DFT results

Task: estimate the HSE06 on r2SCAN geometries result for an O atom (neighbours Ga at 1.81 Å (which has 4 O), Ga at 1.88 Å (4 O), In at 2.18 Å (4 O); 3.3 Å from the defect) at an O vacancy with one H 2.4 Å away (charge 0; as H on metal; the missing O was bonded to 2 In and 1 Zn; the metals nearest to the vacant site are In at 1.9 Å, In at 2.3 Å, Zn at 2.4 Å, In at 3.2 Å and Zn at 3.3 Å) in amorphous InGaZnO4 of low density (5.53 g/cm³) (remark: not checked against measurements; a learned potential made the glass; this form is never the stable one in HSE06).
Answer: isotropic ¹⁷O hyperfine coupling -59.7 MHz, principal ¹⁷O hyperfine value (smallest in size) -53.0 MHz, principal ¹⁷O hyperfine value (middle in size) -53.2 MHz and principal ¹⁷O hyperfine value (largest in size) -72.9 MHz

Task: estimate the r²SCAN result for an O atom (neighbours Ga at 1.83 Å (which has 4 O), Ga at 1.90 Å (3 O), In at 2.22 Å (6 O); 3.27 Å from the defect) at an O vacancy holding one H (charge 0; as H on metal; the missing O was bonded to 1 In, 1 Ga and 1 Zn; nearest metals Ga at 1.8 Å, Zn at 2.2 Å, In at 2.5 Å, Zn at 3.2 Å and Ga at 3.2 Å) in amorphous In-Ga-Zn oxide (In:Ga:Zn = 1:2:1) (remark: not checked against measurements; a learned potential made the glass; this form is never the stable one in HSE06).
Answer: isotropic ¹⁷O hyperfine coupling -92.0 MHz, principal ¹⁷O hyperfine value (smallest in size) -81.0 MHz, principal ¹⁷O hyperfine value (middle in size) -82.0 MHz and principal ¹⁷O hyperfine value (largest in size) -113 MHz

Q: What does HSE06 on r2SCAN geometries give for an O atom (neighbours Ga at 1.83 Å (which has 4 O), Zn at 1.99 Å (4 O), In at 2.08 Å (3 O); 3.24 Å from the defect) at an O vacancy holding one H (charge 0; as H on metal; the missing O was bonded to 1 Ga and 2 Zn; nearest metals Ga at 1.9 Å, Zn at 2.0 Å, Zn at 2.3 Å, In at 2.8 Å and Zn at 3.5 Å) in amorphous indium gallium zinc oxide with an atomic ratio of In:Ga:Zn = 1:1:4 (remark: not checked against measurements; a learned potential made the glass; it may ionize in a larger cell; this form is never the stable one in HSE06)?
A: The isotropic ¹⁷O hyperfine coupling is -74.0 MHz, the principal ¹⁷O hyperfine value (smallest in size) is -61.2 MHz, the principal ¹⁷O hyperfine value (middle in size) is -61.4 MHz and the principal ¹⁷O hyperfine value (largest in size) is -99.3 MHz.

Task: estimate the r²SCAN result for an O atom (neighbours In at 2.02 Å (which has 4 O), In at 2.17 Å (6 O), In at 2.18 Å (6 O); 3.15 Å from the defect) at an O vacancy with one H 2.3 Å away (charge 0; as H on metal; the missing O was bonded to 3 In and 1 Zn; the metals nearest to the vacant site are In at 1.9 Å, In at 2.0 Å, In at 2.7 Å, Zn at 2.7 Å and In at 3.4 Å) in amorphous indium gallium zinc oxide with an atomic ratio of In:Ga:Zn = 5:1:3 (remark: not checked against measurements; a learned potential made the glass; the structure isn't a minimum in HSE06; this form is never the stable one in HSE06).
Answer: isotropic ¹⁷O hyperfine coupling -39.8 MHz, principal ¹⁷O hyperfine value (smallest in size) -27.2 MHz, principal ¹⁷O hyperfine value (middle in size) -27.9 MHz and principal ¹⁷O hyperfine value (largest in size) -64.2 MHz

Q: What does LAK on r2SCAN geometries give for an O atom (neighbours Ga at 1.85 Å (which has 4 O), Ga at 1.89 Å (4 O), Ga at 1.94 Å (3 O); 3.32 Å from the defect) at an O vacancy with one H 2.1 Å away (charge 0; as H on metal; the missing O was bonded to 3 Ga; the metals nearest to the vacant site are Ga at 1.7 Å, Ga at 2.2 Å, Ga at 2.4 Å, Ga at 3.2 Å and Ga at 3.4 Å) in amorphous In-Ga mixed oxide with a molar In-to-Ga ratio of 1:5 (remark: not checked against measurements; a learned potential made the glass; this form is never the stable one in HSE06)?
A: The isotropic ¹⁷O hyperfine coupling is -89.0 MHz, the principal ¹⁷O hyperfine value (smallest in size) is -78.0 MHz, the principal ¹⁷O hyperfine value (middle in size) is -79.0 MHz and the principal ¹⁷O hyperfine value (largest in size) is -110 MHz.

Q: What does LAK on r2SCAN geometries give for an O atom (neighbours Ga at 1.85 Å (which has 4 O), Ga at 1.88 Å (4 O), Ga at 1.98 Å (4 O); 5.57 Å from the defect) at an O vacancy (charge +1; the missing O was bonded to 3 Ga; nearest metals Ga at 1.9 Å, Ga at 2.2 Å, Ga at 3.1 Å, Ga at 3.1 Å and Ga at 3.2 Å) in amorphous Ga2O3 (remark: not checked against measurements; a learned potential made the glass; this form is never the stable one in HSE06)?
A: The isotropic ¹⁷O hyperfine coupling is -151 MHz, the principal ¹⁷O hyperfine value (smallest in size) is -137 MHz, the principal ¹⁷O hyperfine value (middle in size) is -137 MHz and the principal ¹⁷O hyperfine value (largest in size) is -178 MHz.

Task: estimate the LAK on r2SCAN geometries result for an O atom (neighbours Ga at 1.82 Å (which has 4 O), Zn at 1.93 Å (3 O), Zn at 1.95 Å (4 O); 3.51 Å from the defect) at an O vacancy holding one H (charge 0; as H on metal; the missing O was bonded to 4 Zn; nearest metals Zn at 2.0 Å, Zn at 2.0 Å, Zn at 2.1 Å, Zn at 2.3 Å and Zn at 3.5 Å) in amorphous Ga-Zn mixed oxide with a molar Ga-to-Zn ratio of 1:5 (remark: not checked against measurements; a learned potential made the glass; it may ionize in a larger cell; this form is never the stable one in HSE06).
Answer: isotropic ¹⁷O hyperfine coupling -67.6 MHz, principal ¹⁷O hyperfine value (smallest in size) -57.9 MHz, principal ¹⁷O hyperfine value (middle in size) -58.3 MHz and principal ¹⁷O hyperfine value (largest in size) -86.6 MHz

Task: estimate the LAK on r2SCAN geometries result for an O atom (neighbours Ga at 1.98 Å (which has 4 O), Zn at 2.03 Å (4 O), Zn at 2.09 Å (4 O), Zn at 2.09 Å (4 O); 2.44 Å from the defect) at an O vacancy holding two H (charge +1; as H2; the missing O was bonded to 2 Ga and 2 Zn; nearest metals Ga at 2.2 Å, Ga at 2.3 Å, Zn at 2.3 Å, Zn at 2.4 Å and Zn at 3.4 Å) in amorphous Ga-Zn mixed oxide with a molar Ga-to-Zn ratio of 2:1 (remark: not checked against measurements; a learned potential made the glass; this form is never the stable one in HSE06).
Answer: isotropic ¹⁷O hyperfine coupling -58.5 MHz, principal ¹⁷O hyperfine value (smallest in size) -49.9 MHz, principal ¹⁷O hyperfine value (middle in size) -50.0 MHz and principal ¹⁷O hyperfine value (largest in size) -75.7 MHz

Q: What does HSE06 on r2SCAN geometries give for an O atom (neighbours Ga at 1.83 Å (which has 3 O), Ga at 1.91 Å (5 O), Zn at 1.98 Å (4 O); 2.83 Å from the defect) at an O vacancy (charge +1; the missing O was bonded to 3 Ga and 1 Zn; nearest metals Ga at 1.7 Å, Ga at 1.9 Å, Ga at 2.3 Å, Zn at 2.4 Å and Ga at 3.1 Å) in amorphous Ga-Zn mixed oxide with a molar Ga-to-Zn ratio of 1:2 (remark: not checked against measurements; a learned potential made the glass; this form is never the stable one in HSE06)?
A: The isotropic ¹⁷O hyperfine coupling is -45.2 MHz, the principal ¹⁷O hyperfine value (smallest in size) is -35.4 MHz, the principal ¹⁷O hyperfine value (middle in size) is -35.8 MHz and the principal ¹⁷O hyperfine value (largest in size) is -64.4 MHz.

Q: What does LAK on r2SCAN geometries give for an O atom (neighbours In at 2.10 Å (which has 4 O), Zn at 2.13 Å (5 O), In at 2.27 Å (6 O), In at 2.29 Å (4 O); 3.31 Å from the defect) at an O vacancy with one H 3.5 Å away (charge 0; as H on metal; the missing O was bonded to 2 In, 1 Ga and 1 Zn; the metals nearest to the vacant site are Zn at 1.9 Å, In at 1.9 Å, Zn at 2.7 Å, In at 2.7 Å and In at 3.5 Å) in amorphous In-Ga-Zn oxide (In:Ga:Zn = 4:1:1) (remark: not checked against measurements; a learned potential made the glass; it may ionize in a larger cell; this form is never the stable one in HSE06)?
A: The isotropic ¹⁷O hyperfine coupling is -64.4 MHz, the principal ¹⁷O hyperfine value (smallest in size) is -55.0 MHz, the principal ¹⁷O hyperfine value (middle in size) is -55.3 MHz and the principal ¹⁷O hyperfine value (largest in size) is -83.0 MHz.

Q: What does HSE06 on r2SCAN geometries give for an O atom (neighbours Zn at 1.91 Å (which has 3 O), In at 2.14 Å (6 O), In at 2.20 Å (6 O); 2.99 Å from the defect) at an O vacancy holding one H (charge 0; as H on metal; the missing O was bonded to 1 In, 1 Ga and 1 Zn; nearest metals Zn at 1.7 Å, Ga at 1.8 Å, In at 2.3 Å, Zn at 3.4 Å and Zn at 3.5 Å) in amorphous indium gallium zinc oxide with an atomic ratio of In:Ga:Zn = 5:1:6 (remark: not checked against measurements; a learned potential made the glass; it may ionize in a larger cell; this form is never the stable one in HSE06)?
A: The isotropic ¹⁷O hyperfine coupling is -47.8 MHz, the principal ¹⁷O hyperfine value (smallest in size) is -36.1 MHz, the principal ¹⁷O hyperfine value (middle in size) is -36.3 MHz and the principal ¹⁷O hyperfine value (largest in size) is -70.9 MHz.

Q: What does LAK on r2SCAN geometries give for an O atom (neighbours Ga at 1.90 Å (which has 4 O), Ga at 1.96 Å (4 O), Zn at 1.99 Å (3 O), Zn at 2.19 Å (4 O); 2.9 Å from the defect) at an O vacancy with one H 2.5 Å away (charge 0; as H on metal; the missing O was bonded to 1 Ga and 2 Zn; the metals nearest to the vacant site are Ga at 1.6 Å, Zn at 1.7 Å, Zn at 2.3 Å, Ga at 3.2 Å and Ga at 3.4 Å) in amorphous Ga-Zn mixed oxide with a molar Ga-to-Zn ratio of 1:1 (remark: not checked against measurements; a learned potential made the glass; this form is never the stable one in HSE06)?
A: The isotropic ¹⁷O hyperfine coupling is -35.5 MHz, the principal ¹⁷O hyperfine value (smallest in size) is -27.2 MHz, the principal ¹⁷O hyperfine value (middle in size) is -27.4 MHz and the principal ¹⁷O hyperfine value (largest in size) is -52.0 MHz.

Task: estimate the LAK on r2SCAN geometries result for an O atom (neighbours Ga at 1.83 Å (which has 4 O), Ga at 1.97 Å (4 O), Zn at 2.01 Å (4 O); H at 2.08 Å; 2.08 Å from the defect) at interstitial H (charge 0; as unbonded H; nearest metals Zn at 2.4 Å, Ga at 2.6 Å, Ga at 2.7 Å, Ga at 2.7 Å and Ga at 2.8 Å) in amorphous Ga-Zn mixed oxide with a molar Ga-to-Zn ratio of 5:1 (remark: a learned potential made the glass; this form is never the stable one in HSE06).
Answer: isotropic ¹⁷O hyperfine coupling -76.0 MHz, principal ¹⁷O hyperfine value (smallest in size) -53.0 MHz, principal ¹⁷O hyperfine value (middle in size) -54.0 MHz and principal ¹⁷O hyperfine value (largest in size) -119 MHz

Q: What does LAK on r2SCAN geometries give for an O atom (neighbours Zn at 1.98 Å (which has 4 O), In at 2.08 Å (4 O), Ga at 2.20 Å (4 O), In at 2.39 Å (6 O); 1.7 Å from the defect) at an O vacancy with one H 4.0 Å away (charge 0; as H on metal; the missing O was bonded to 2 In and 2 Ga; the metals nearest to the vacant site are In at 1.7 Å, Zn at 1.8 Å, Ga at 2.2 Å, Ga at 3.2 Å and Ga at 3.6 Å) in amorphous indium gallium zinc oxide with an atomic ratio of In:Ga:Zn = 2:3:1 (remark: not checked against measurements; a learned potential made the glass; it may ionize in a larger cell; this form is never the stable one in HSE06)?
A: The isotropic ¹⁷O hyperfine coupling is -55.4 MHz, the principal ¹⁷O hyperfine value (smallest in size) is -38.6 MHz, the principal ¹⁷O hyperfine value (middle in size) is -39.0 MHz and the principal ¹⁷O hyperfine value (largest in size) is -88.7 MHz.

Q: What does LAK on r2SCAN geometries give for an O atom (neighbours Zn at 1.87 Å (which has 5 O), Zn at 1.94 Å (4 O), In at 2.19 Å (5 O), In at 2.32 Å (4 O); 4.29 Å from the defect) at an O vacancy holding one H (charge 0; as H on metal; the missing O was bonded to 2 In and 1 Zn; nearest metals Zn at 2.0 Å, In at 2.1 Å, In at 2.6 Å, Zn at 2.8 Å and Zn at 3.0 Å) in amorphous In-Zn mixed oxide with a molar In-to-Zn ratio of 1:5 (remark: not checked against measurements; a learned potential made the glass; it may ionize in a larger cell; this form is never the stable one in HSE06)?
A: The isotropic ¹⁷O hyperfine coupling is -46.9 MHz, the principal ¹⁷O hyperfine value (smallest in size) is -38.1 MHz, the principal ¹⁷O hyperfine value (middle in size) is -38.3 MHz and the principal ¹⁷O hyperfine value (largest in size) is -64.2 MHz.

Task: estimate the LAK on r2SCAN geometries result for an O atom (neighbours Ga at 1.86 Å (which has 4 O), Ga at 1.91 Å (3 O), In at 2.07 Å (5 O); 2.64 Å from the defect) at an O vacancy with one H 2.4 Å away (charge 0; as H on metal; the missing O was bonded to 3 In and 1 Ga; the metals nearest to the vacant site are Ga at 1.6 Å, In at 2.3 Å, In at 2.5 Å, In at 3.6 Å and Ga at 3.8 Å) in amorphous In-Ga-Zn oxide (In:Ga:Zn = 3:1:1) (remark: not checked against measurements; a learned potential made the glass; it may ionize in a larger cell; this form is never the stable one in HSE06).
Answer: isotropic ¹⁷O hyperfine coupling -132 MHz, principal ¹⁷O hyperfine value (smallest in size) -122 MHz, principal ¹⁷O hyperfine value (middle in size) -122 MHz and principal ¹⁷O hyperfine value (largest in size) -151 MHz

Q: What does LAK on r2SCAN geometries give for an O atom (neighbours Ga at 1.83 Å (which has 4 O), Ga at 1.84 Å (4 O), In at 2.46 Å (6 O); 2.91 Å from the defect) at an O vacancy (charge +1; the missing O was bonded to 3 Ga; nearest metals Ga at 1.6 Å, Ga at 1.8 Å, Ga at 2.1 Å, In at 3.1 Å and Ga at 3.6 Å) in amorphous In-Ga mixed oxide with a molar In-to-Ga ratio of 1:2 (remark: not checked against measurements; a learned potential made the glass; it may ionize in a larger cell; this form is never the stable one in HSE06)?
A: The isotropic ¹⁷O hyperfine coupling is -61.2 MHz, the principal ¹⁷O hyperfine value (smallest in size) is -50.8 MHz, the principal ¹⁷O hyperfine value (middle in size) is -50.9 MHz and the principal ¹⁷O hyperfine value (largest in size) is -82.0 MHz.